First-principles data

Crystal & Symmetry & Theory & Result \\
\hline
LaYGa₂ & P4/mmm & DFT-r2SCAN & shortest Y–Ga distance 3.08 Å; shortest La–Ga distance 3.28 Å \\
Fr₂KYBr₆ & Fm-3m & r2SCAN+rVV10 & shortest Y–Br distance 2.77 Å; shortest K–Br distance 3.06 Å; shortest Fr–Br distance 4.13 Å \\
Cu₁₂Au₃Zn & P4/mmm & DFT-r2SCAN & first-neighbor distance r(Cu–Cu) 2.55 Å; shortest Cu–Zn distance 2.55 Å; shortest Cu–Au distance 2.62 Å \\
HfPd₂Au₆ & C2/m & DFT-r2SCAN & shortest Hf–Pd distance 2.82 Å; shortest Pd–Au distance 2.83 Å; first-neighbor distance r(Au–Au) 2.84 Å \\